First-principles data

CCSD(T)//ωB97X-D3(BJ) predicts that gaseous AlMe2(CF3) (name: dimethyl(trifluoromethyl)aluminium) has a vertical ionization potential of 10.79 eV and an adiabatic ionization potential of 9.54 eV.

HISS gives Te on O's site in β-Ga2O3 (space group C2/m) (on the O site with 3 Ga neighbours at a mean 1.91 Å, net spin 0 μB at charge +6 and 1 μB at charge +5, in a metastable form at charge +6) (remark: it has rearranged away from the named sites; the same atoms are lower as another defect; one charge is never the lowest (negative U); an unsure charge correction; such values missed their lab check) a vertical emission energy for recombination of a conduction band electron with the defect in charge state +6 of 1.30 eV and a vertical optical ionization energy, electron to the conduction band, initial charge state +5 of 5.31 eV.

HSE06 at r2SCAN's lattice predicts that Nᵢ in GaN (gallium nitride) (charge +1, Cs symmetry, local vibrational mode: the highest of 2, mainly a stretch of N-N) has a vibrational frequency in the harmonic approximation of 1582 cm⁻¹.

PBEsol on r2SCAN geometries gives Li on Mo's site in MoSi2 (space group I4/mmm) (rich limits set by the pure elements or spontaneous vacancies, ignoring other compounds) (remark: not checked against measurements; may not be converged with the cell's size) a Li impurity formation energy in the Mo-rich limit, referenced to bulk Li of 2.72 eV and a Li impurity formation energy in the Si-rich limit, referenced to bulk Li of 0.91 eV.

r2SCAN+rVV10 predicts that a single W adatom on Mo(110) with Sn in a quarter of its top layer (remark: not checked against measurements; the added element's arrangement is assumed) has an Ed (hopping, easiest direction) of 2.071 eV and an adatom–substrate atom exchange barrier of 2.143 eV.

r²SCAN predicts that cubic Ni₂Zn₃Ge (nickel zinc germanide) (space group Fd3̄m, No. 227) (r2SCAN structure) has a ρλ at constant λ of 13.2 ×10⁻¹⁶ Ω m².

optB88-vdW//rev-vdW-DF2 predicts that the reaction Hhfac* → hfac* + H* on Ir(111) (Hhfac: hexafluoroacetylacetone (enol), hfac: hexafluoroacetylacetonate) (remark: not checked against measurements) has an energy of reaction with all species adsorbed separately of 0.02 eV.

ωB97X-D3(BJ) predicts that gaseous ReOF⁺ (quartet, cation of: fluorooxorhenium) has a Re-O internuclear distance of 1.641 Å, a Re-F internuclear distance of 1.812 Å and a F–Re–O angle of 138 degrees.

LAK with a full core hole on r2SCAN geometries gives an O atom (of a hydroxyl; neighbours Ga at 1.85 Å (which has 5 O), Ga at 2.04 Å (5 O); H at 0.982 Å; 0.98 Å from the defect) at interstitial H (charge +1; as a hydroxyl; nearest metals Zn at 2.4 Å, Ga at 2.4 Å, Ga at 2.5 Å, Ga at 2.5 Å and Zn at 2.6 Å) in amorphous mixed oxide of indium, gallium and zinc in the atomic proportions 1:3:6 (1 eV broadening, energy scale calibrated to ZnO's measured peak) (remark: such values missed their lab check; a learned potential made the glass; includes a lasting rearrangement of the glass) an O K-edge onset energy (σ = 0.25 Mb) of 534.18 eV, an absorption-weighted mean photon energy ⟨E⟩ at the O K edge from 528 to 548 eV of 539.80 eV and an energy of the absorption maximum in the single-peaked O K-edge spectrum of 538.4 eV.

r²SCAN predicts that an O atom (bonded to 3 In and 1 Zn; 2.96 Å from the defect) at an O vacancy holding one H (charge +1; as H on metal; the missing O was bonded to 2 In and 2 Zn; nearest metals In at 2.1 Å, Zn at 2.2 Å, In at 2.5 Å, Zn at 2.7 Å and Zn at 2.7 Å) in amorphous InZnO_x (In/Zn = 1/3) (remark: not checked against measurements; a learned potential made the glass; without the cell's charged background, about 0.2 eV higher per unit of positive charge; with the core hole its sign may differ) has an initial-state ΔBE(O 1s) vs. the O mean in the defect-free film of 0.69 eV and a change in the atom's initial-state O 1s binding energy on introducing the defect of -0.01 eV.

DD-r2SCAN predicts that Ru_Hf in monoclinic hafnium oxide (net spin 2 μB at charge +2 and 3 μB at charge +1) (remark: a lower electronic state was found; such values missed their lab check) has a vertical emission energy for recombination of a conduction band electron with the defect in charge state +2 of 4.40 eV.

r2SCAN-D4//ωB97X-D3(BJ) predicts that the gas-phase DEA reaction SiHCl₂ + e⁻ → SiCl₂ + H⁻ (remark: not checked against measurements) has a thermochemical threshold Eth(0 K) of 1.53 eV.

LAK on r2SCAN geometries gives an O atom (bonded to 3 In and 1 Zn; 3.45 Å from the defect) at interstitial H (charge +1; as a hydroxyl; nearest metals Zn at 2.4 Å, In at 2.5 Å, Ga at 2.6 Å, Ga at 2.9 Å and In at 2.9 Å) in amorphous mixed oxide of indium, gallium and zinc in the atomic proportions 3:1:2 (remark: such values missed their lab check; a learned potential made the glass; includes a lasting rearrangement of the glass) a ¹⁷O quadrupolar coupling constant C_Q of -2.35 MHz.

ωB97M-V//ωB97X-D3(BJ) predicts that the gas-phase dissociation IrF(CO)⁺ → Ir(CO) + F⁺ (remark: not checked against measurements) has a reaction energy for dissociation at 0 K of 12.06 eV.

r²SCAN gives Irᵢ in Si (silicon) (net spin 1 μB at charge 0 and 0 μB at charge -1) (remark: the carrier changes its orbital on the way; such barriers missed their lab check, and real ones can be far lower) a classical electron-capture energy barrier from the crossing of the configuration-coordinate curves, initial charge 0 of 0.12 eV and a non-radiative electron-capture barrier by Marcus theory, starting from charge state 0 of 0.09 eV.

r2SCAN+rVV10//rev-vdW-DF2 predicts that the reaction Ru(Me-amd)* → Ru(CH3NC(CH2)NCH3)* + H* on Ru(10-11) (Me-amd: N,N'-dimethylacetamidinate) (remark: the same calculation in rev-vdW-DF2 missed its lab check) has a forward activation barrier from the adsorbed reactant of 0.39 eV.